LiBeP in P4/nmm / r²SCAN / total magnetic moment per atom 0.00 Bohr magnetons per atom
TaMo2O8 in Cm / r²SCAN+U / total magnetic moment per atom 0.00 Bohr magnetons per atom